DFT results

According to r²SCAN ΔSCF on r²SCAN+rVV10 geometries, a Zr atom (bonded to 4 Cl, and to 3 F of the surface) of intact adsorbed ZrCl4 on fluorinated monoclinic HfO2(-111) surface (18.3 F/nm²) (adsorbed at an areal density of 0.76/nm²) (remark: not checked against measurements; the surface is metastable, as it has a lower form; partly dissociated, with a bond stretched by over 18%; less sure for a transition metal in a compound) has a core-level Zr 3d5/2 binding-energy shift (relative to Zr bonded to 4 Cl in gaseous ZrCl4) of -0.49 eV, an initial-state part of the Zr 3d5/2 shift (relative to Zr bonded to 4 Cl in gaseous ZrCl4) of 0.40 eV and a final-state (screening) part of the Zr 3d5/2 shift (relative to Zr bonded to 4 Cl in gaseous ZrCl4) of -0.89 eV.

At the r²SCAN ΔSCF on r²SCAN+rVV10 geometries level, a surface Zr atom (bonded to 6 O, and to C of the adsorbate; 1.3 Å below the adsorbate-free surface's top heavy atom; one of 3 alike) beside intact adsorbed MgCp2 on clean monoclinic ZrO2(-111) slab (adsorbed at an areal density of 0.75/nm²) (remark: its lab check passed, but had no case like this; partly dissociated, with a bond stretched by over 18%; less sure for a transition metal in a compound) shows a core-level Zr 3d5/2 binding-energy shift (relative to the substrate's own line) of 0.00 eV, an initial-state part of the Zr 3d5/2 shift (relative to the substrate's own line) of 0.11 eV and a final-state (screening) part of the Zr 3d5/2 shift (relative to the substrate's own line) of -0.11 eV.